First-principles data

reaction Rh(Me-amd)(CO)2* + O* → Rh(CO)2* + CH3NC(CH3)(O)NCH3* on Rh(111) precovered with 10.2 O per nm², 1.57 nm² cell, Me-amd: N,N'-dimethylacetamidinate | rev-vdW-DF2 (remark: this method missed its lab check on clean surfaces' barriers; the barrier may be too high, as the path starts above the reactants' lowest state; DFT didn't follow the whole path) | activation energy E_a (reference: reactants adsorbed separately) 4.61 eV
the reaction IrCp(CO)2* + H* → Ir(CO)2* + CpH* on Ir(100) | r2SCAN+rVV10//rev-vdW-DF2 (remark: the same calculation in rev-vdW-DF2 missed its lab check; an adsorbate's ring lies on the surface, and has nearly left its metal; the path may rise further; only an estimate, as no saddle converged) | activation energy E_a (reference: reactants adsorbed separately) 1.20 eV